First-principles data

Task: estimate the DFT-r2SCAN result for Mg2SSe5Zn4 (P3m1, No. 156).
Answer: cell length a 4.028 Å and c-axis lattice parameter 19.92 Å

Q: What does PET-MAD-S 1.6 (machine-learned potential) give for La4SbTe3 (C2/m, No. 12)?
A: The V/N is 34.2 A^3/atom.